When C_i-Vac_Sc in cubic scandium trialuminide (Pm-3m, no. 221) is calculated with LAK + defect scattering theory (remark: not checked against measurements; probably only metastable against splitting into two defects), the Δρ_0/c in the dilute limit is 21.3 μΩ cm per at.%.